DFT results

[r²SCAN] Ga8Pd3La3 (space group Immm): nearest-neighbour bond length d(Pd–Ga) = 2.58 Å, d_NN(Ga–Ga) = 2.64 Å, nearest-neighbour bond length d(La–Ga) = 3.17 Å
[r²SCAN] CaLaRh2 (space group P4/mmm): nearest-neighbour bond length d(Ca–Rh) = 3.02 Å, nearest-neighbour bond length d(La–Rh) = 3.02 Å